* In2AlSb3 [No. 119], (100) surface plane, thickness t = 9.1 Å: DFT (PBEsol) average distance from each atom to its closest neighbor 2.744 Å, slab thickness between the outermost nuclei 7.447 Å, shortest interatomic contact 2.654 Å